Task: estimate the rVV10 result for MoNbSeTe3 (P3m1) (biaxial ε∥ = -3%, (0001) plane).
Answer: near-EF spin polarization -2.17 %, maximum site-projected spin moment 0.250 μB, total energy per atom referenced to zero strain 20.66 meV/atom and mean in-plane stress (negative in compression) -4.475 GPa

Task: estimate the DFT (LDA) result for Zr2Sn (I4/mcm).
Answer: theoretical Eg 0.00 eV

Task: estimate the DFT-HSE06 result for Co4AgNb (F-43m) (fixed NbAgCu4 cell).
Answer: DOS near EF (about ±0.2 eV) 0.699 states/eV per atom, near-EF spin polarization -40.74 % and maximum site-projected spin moment 1.960 μB

Q: What does PET-OMAD-S (machine-learned potential) give for fergusonite lutetium tantalate (C2/c)?
A: The bulk modulus K is 138 GPa.

Q: What does DFT-PBEsol give for LaPt3B (P4mm)?
A: The DOS near EF (about ±0.2 eV) is 0.132 states/eV per atom, the G_VRH is 67.53 GPa, the Young's modulus E in the Hill approximation is 180.8 GPa, the elastic tensor component C11 is 262.6 GPa, the elastic tensor component C12 is 157.9 GPa and the elastic tensor component C13 is 141.7 GPa.

Task: estimate the MACE-MPA-0 (machine-learned potential) result for SnAlCuTe4 (I-4).
Answer: volume per atom 32.2 Å3/atom

Task: estimate the rev-vdW-DF2 result for SnPbS2 (Amm2).
Answer: volume per atom 24.8 Å3/atom

Task: estimate the SevenNet-0 (machine-learned potential) result for Pb2Ge3Si3 (Amm2) (remark: doubtful: it relaxed to a cell whose proportions differ from the given one's by over 8%).
Answer: Debye temperature derived from elastic moduli 164.8 K

Task: estimate the r2SCAN+D3(BJ) result for MgTe (magnesium telluride) (P-3m1) (remark: without LO-TO splitting).
Answer: highest Γ-point phonon frequency 261 cm^-1

Q: What does B3PW91 give for In2Si2S3O3 (P1)?
A: The theoretical Eg is 3.07 eV.

Q: What does DFT-HSE06 give for BiSrAsO6 (P312) (biaxial ε∥ = -1.2%, (0001) plane)?
A: The unit cell dimension a is 5.156 Å, the lattice parameter c is 5.454 Å, the ρ_calc is 6.184 g/cc, the mean nearest-neighbor separation is 1.941 Å, the shortest center-to-vertex distance in the Sr coordination polyhedron is 2.540 Å and the longest Sr–X distance (X = first-shell neighbor) is 2.540 Å.

Task: estimate the PBEsol0 result for ferroelectric orthorhombic hafnium oxide.
Answer: lowest optical-branch frequency at the BZ center (negative for an imaginary mode) 127.2 cm^-1

Q: What does MS1 give for Cs3KAu2P2 (Pm)?
A: The hole effective mass (harmonic mean over directions) is 1.311 m₀.

Task: estimate the DFT-PBEsol result for Rh2SbAsSe2 (P2_1).
Answer: longitudinal wave speed cL in a polycrystal 5.411 km s⁻¹, aggregate shear-wave velocity VS 3.070 km s⁻¹ and Debye temperature derived from elastic moduli 384.5 K

Q: What does DFT-HSE06 give for VY2PO8 (I-4m2)?
A: The theoretical Eg is 4.62 eV.

Q: What does DFT-PBEsol give for MgCs2H4 (I4/mmm) (+1.6% uniaxial strain parallel to [100])?
A: The lowest optical-branch frequency at the BZ center (negative for an imaginary mode) is 61.80 cm^-1.